## manganese platinum oxide (MnPt3O6) (Cmmm), point defect Vac_O× (3-fold site), 30 atoms/cell
r2SCAN-L results
remark: not the ground state; doubtful: the moment doesn't fit the electron count, so bands are partly filled on this k-mesh
total spin magnetic moment of the cell: 13.42 Bohr magnetons
maximum site-projected spin moment: 4.424 Bohr magnetons

## magnesium iodide (MgI2) (P3m1), point defect S_I (site 3 of 6), 1 out of 24
DFT (LDA) results
total spin magnetic moment of the cell: 1 Bohr magnetons
maximum site-projected spin moment: 0.354 Bohr magnetons

## 15R-CSi, point defect Li_Si (site 3 of 5), 1 out of 35
MS1 results
total spin magnetic moment of the cell: 3 Bohr magnetons
maximum site-projected spin moment: 0.290 Bohr magnetons

## 4H-SnS2 (P63mc), Cu substituting for Sn, 1 in 8
Hartree-Fock results
total spin magnetic moment of the cell: 1 Bohr magnetons
maximum site-projected spin moment: 1.051 Bohr magnetons

## AgCNO (P21/m), point defect Ge_N, 1 out of 8
rVV10 results
total spin magnetic moment of the cell: 1 Bohr magnetons
maximum site-projected spin moment: 0.084 Bohr magnetons

## AcCN2F (P21/m), B substituting for C, 1 in 6
DFT (r2SCAN) results
total spin magnetic moment of the cell: 1 Bohr magnetons
maximum site-projected spin moment: 0.256 Bohr magnetons

## scandium iridium oxide (Sc6IrO12) (R-3), point defect Vac_Sc×, 38 atoms/cell
DFT (r2SCAN) results
total spin magnetic moment of the cell: 3 Bohr magnetons
maximum site-projected spin moment: 0.821 Bohr magnetons

## orthorhombic CuGeO3 (Pmma), Pt substituting for Ge, 1 in 8
mBEEF results
remark: not the ground state; doubtful: the moment doesn't fit the electron count, so bands are partly filled on this k-mesh
total spin magnetic moment of the cell: 4.395 Bohr magnetons
maximum site-projected spin moment: 0.686 Bohr magnetons

## chalcopyrite P2SiZn (I-42d), point defect Pb_Zn, 1 out of 8
DFT (LDA) results
remark: doubtful
total spin magnetic moment of the cell: 0.000 Bohr magnetons

## magnesium manganese oxide (MgMn5O8) (I-4m2), point defect Re_Mn (site 1 of 2), 1 out of 10
DFT-PBEsol results
remark: not the ground state; doubtful: the moment doesn't fit the electron count, so bands are partly filled on this k-mesh
total spin magnetic moment of the cell: 37.42 Bohr magnetons
maximum site-projected spin moment: 4.326 Bohr magnetons

## rubidium lithium thorium oxide (Rb2Li2ThO4) (C2/m), point defect N_O (4-fold site), 1 out of 16
r2SCAN+D4 results
total spin magnetic moment of the cell: 1 Bohr magnetons
maximum site-projected spin moment: 0.687 Bohr magnetons

## LiNbO3-type MgTiO3 (R3c), Ta substituting for Ti, 1 in 8
BLYP results
total spin magnetic moment of the cell: 0.996 Bohr magnetons
maximum site-projected spin moment: 0.166 Bohr magnetons